{"formula": "GaIn3Se3S", "sg": "Pm", "case": "two-dimensional crystal, 2L", "xc": "LDA", "calculated minimum direct band gap [eV]": 1.071}
{"formula": "titanium vanadium oxide TiVO4", "sg": "P2_1/m", "xc": "PBE", "cell volume per atom [Å³ per atom]": 16.4}